DFT-PBEsol gives LuGaO3 (space group R3, #146) an atomic volume of 11.9 Å3/atom.
DFT (LDA) gives K2Ge2Cl3Br3 (space group P-4m2, #115) an atomic volume of 28.4 Å3/atom.
CHGNet 0.3.0 (machine-learned potential) predicts that VTi2HfO8 (space group Pmmm, #47) (under uniaxial strain of -2% in the [001] direction) has an atomic volume of 11.0 Å3/atom.
DFT-PBE predicts that CaTe2 (space group Pa-3) has an atomic volume of 36.6 Å3/atom.
PET-OMat-S (machine-learned potential) predicts that Ca2TiSnO6 (space group P4/mmm) (at 6 GPa) has an atomic volume of 12.2 Å3/atom.
DFT-r2SCAN predicts that half-Heusler AuLiSb (under uniaxial strain of -1.5% in the [110] direction) has an atomic volume of 21.6 Å3/atom.
DFT-PBE gives L10 CuNi (space group P4/mmm) (+3% uniaxial strain along [100]) an atomic volume of 11.4 Å3/atom.
PET-OMAD-S (machine-learned potential) predicts that NbSi3C2Ge2 (space group Cmm2, #35) has an atomic volume of 15.5 Å3/atom.
DFT-PBEsol predicts that RuPt2CoSi4 (space group Pm, #6) (P = 6 GPa) has an atomic volume of 13.3 Å3/atom.
DFT-PBEsol gives Ni3Sn2Bi2 (space group C2/m) (-1.5% biaxial strain in the (001) plane) an atomic volume of 18.7 Å3/atom.
PET-MAD-S 1.6 (machine-learned potential) predicts that WRe (space group Cmmm) (at 16 GPa) has an atomic volume of 14.5 Å3/atom.
PET-OMat-S (machine-learned potential) predicts that ordered Hg0.5Zn0.5Se (space group P3m1, #156) (under uniaxial strain of +1.2% in the [1-100] direction) has an atomic volume of 27.2 Å3/atom.